SevenNet-l3i5 (machine-learned potential) run on LaScCu2O4 in P-3m1 finished: lowest zone-centre optic mode frequency (negative when imaginary) = 35.74 cm^-1